sublimation 1/2 Ga2(C7H17N2O)2(Me)4(s) → GaC9H23N2O(g) (C7H17N2O has SMILES CN(C)CC([O-])CN(C)C), hypothetical molecular crystal, packing as in the In analogue, space group P-1, 1 formula unit per primitive cell, disorder removed by choosing one ordered arrangement / rev-vdW-DF2 (remark: this method missed its lab check on differences between like compounds) / zero-point energy difference (gas − solid): -3.0 kJ/mol
solid Mg(C8H20N2)(hfac)2 (C8H20N2 has SMILES CCN(CC)CCN(C)C), molecular crystal in P21/c with Z = 4 in the primitive cell, ordered approximant of a disordered structure / rev-vdW-DF2 (remark: this method missed its lab check on differences between like compounds) / zero-point energy difference (gas − solid): -2.0 kJ/mol
solid Hf(C8H16NO)4 (C8H16NO has SMILES CC(C)N=C([O-])C(C)(C)C), molecular crystal, space group Cc, 2 formula units per primitive cell, hypothetical packing copied from the Zr analogue / rev-vdW-DF2 (remark: this method missed its lab check on differences between like compounds) / zero-point energy difference (gas − solid): -3.0 kJ/mol
sublimation In2(C5H10N)2(Me)4(s) → In2(C5H10N)2(Me)4(g) (C5H10N has SMILES [NH-]C1CCCC1), molecular crystal, space group P21, hypothetical packing copied from the Al analogue / rev-vdW-DF2 (remark: this method missed its lab check on differences between like compounds; the real compound may be bridged, and far less volatile) / zero-point energy difference (gas − solid): -5.1 kJ/mol